DFT results

## Hf2Zr3CN4 (I4mm), uniaxial ε_[110] = +2%, ε⊥ = 0
PET-OMat-S (machine-learned potential) results
strain energy: 6.806 meV/atom
uniaxial normal stress (compression negative): 8.658 GPa

## Li5TaO5 (C2/m), +0.8% uniaxial deformation along [100]
PET-MAD-S 1.6 (machine-learned potential) results
strain energy: 0.300 meV/atom
uniaxial normal stress (compression negative): 1.238 GPa